trigonal PdSnGe (palladium tin germanide) in P3m1, No. 156 by r2SCAN → crystal density 7.60 g/cm^3, decomposition energy (negative if stable) 96 meV/atom, crystal binding energy relative to isolated atoms 3.99 eV/atom, total density of states (TDOS) at E_F 0.26 per eV per atom
rhombohedral ScMoN2 (scandium molybdenum nitride) in R-3, No. 148 by r2SCAN → crystal density 6.36 g/cm^3, decomposition energy (negative if stable) 58 meV/atom, crystal binding energy relative to isolated atoms 6.12 eV/atom, total density of states (TDOS) at E_F 0.49 per eV per atom
β-PtO2 by r2SCAN+U → crystal density 11.73 g/cm^3; vs lab value: PtO2 (phase not stated): density = 10200 kg/m³ (298 K)
FeSc2Te4 in C2/m by r2SCAN+rVV10 → maximum on-site magnetic moment 3.36 μB, spontaneous magnetization 0.00 T, absolute value of the spin polarization at E_F 0.00 %, energy by which FM order is favored over the best competing order -34.8 meV per magnetic atom
hexagonal RbZnSb (rubidium zinc antimonide) in P6_3/mmc, No. 194 by r2SCAN+rVV10 → crystal density 4.59 g/cm^3, decomposition energy (negative if stable) -95 meV/atom, crystal binding energy relative to isolated atoms 2.26 eV/atom
cubic Mn2MoIn intermetallic in Fm-3m, No. 225, double counting: fixed, bands: pbesol, kelvin: 600 by PBEsol+DMFT at 600 K with a fixed double counting → magnetic-ion contribution to the states at the poorer edge of the DMFT gap (0 if there is no gap or a wide band sets it) 0.00 %
tetragonal LiMnAs (lithium manganese arsenide) in P4/nmm, No. 129, (001) slab by r2SCAN+rVV10 → surface formation energy 0.5 J m-2
triclinic Cu5RuO4 (copper ruthenium oxide) in P-1, No. 2 by r2SCAN → E_f -0.6 eV/atom
tetragonal Os5TaTh2B2O2 in I4/mmm, No. 139 by r2SCAN → calculated energy band gap 0.0 eV
Zr2N in I41/amd, no spin by r2SCAN → E_f -1.4 eV/atom
triclinic NiW2O7 (nickel tungsten oxide) in P1, No. 1 by r2SCAN+U+rVV10 → crystal density 8.01 g/cm^3, decomposition energy (negative if stable) 182 meV/atom
BaSr5As3 in Cm by r2SCAN → E_f -1.1 eV/atom
rhombohedral B6Sb in R-3m, No. 166, (10-14) slab by r2SCAN+rVV10 → surface formation energy 1.9 J m-2
monoclinic LiCa6Ni5N6 (lithium calcium nickel nitride) in P2/m, No. 10, (110) slab by PBEsol → work function Φ 2.7 eV
orthorhombic PtSnO6C in Pmn2_1, No. 31 by r2SCAN+rVV10 → calculated lowest direct bandgap 0.47 eV
NbFeGe in Pnma, (112) surface by r2SCAN → work function Φ 4.5 eV
cubic Fr2TlSb (francium thallium antimonide) in Fm-3m, No. 225 by r2SCAN → cell volume per atom 48 Å³ per atom
Fe2CuAl3 in P4/mmm, double counting: fixed, bands: pbesol, kelvin: 600 by PBEsol+DMFT at 600 K with a fixed double counting → magnetic-ion contribution to the states at the poorer edge of the DMFT gap (0 if there is no gap or a wide band sets it) 0.00 %
orthorhombic SnFeNiMgSe4 in Pmmm, No. 47 by r2SCAN+rVV10 → maximum on-site magnetic moment 3.16 μB, spontaneous magnetization 0.02 T, absolute value of the spin polarization at E_F 43 %, energy by which FM order is favored over the best competing order -204 meV per magnetic atom
MoCrSi in Pnma, double counting: fixed, bands: r2scan, kelvin: 600 by r2SCAN+DMFT at 600 K with a fixed double counting, paramagnetic → DMFT bandgap E_g in the PM phase 0.0 eV, DMFT quasiparticle mass enhancement m*/m_b 1.42, linear specific-heat coefficient γ (DMFT, per f.u.) 12.3 mJ/(mol K²), largest long-lived local moment along one axis in paramagnetic DMFT 0.60 μB, maximum instantaneous local moment along a single axis (DMFT) 2.01 μB
Ta2Se5 in Pm by r2SCAN+rVV10 → net spin moment 0.0 Bohr magnetons per atom
monoclinic Cu2RuTe3 (copper ruthenium telluride) in Cm, No. 8 by r2SCAN+rVV10 → crystal density 8.25 g/cm^3, decomposition energy (negative if stable) 52 meV/atom, crystal binding energy relative to isolated atoms 3.93 eV/atom, total density of states (TDOS) at E_F 0.23 per eV per atom
monoclinic Li2Ni3O5 (lithium nickel oxide) in C2/m, No. 12 by r2SCAN+U (remark: the magnetic order is undecided) → maximum on-site magnetic moment 1.41 μB, spontaneous magnetization 0.27 T, absolute value of the spin polarization at E_F 100 %, energy by which FM order is favored over the best competing order -18 meV per magnetic atom
GaAlV4O8 in I-4m2 by r2SCAN+U → shear modulus G 87 GPa, E 229 GPa